DFT results

Formula  Symmetry  Theory  Orientationally averaged effective hole mass (harmonic average) [m₀]  Voigt–Reuss–Hill shear modulus [GPa]  Young's modulus E in the Hill approximation [GPa]  C<sub>11</sub> [GPa]  C<sub>12</sub> [GPa]
cubic Zn<sub>6</sub>HfO<sub>8</sub>  Fm-3m  GGA-PBEsol  0.849  55.72  148.8  201.9  125.0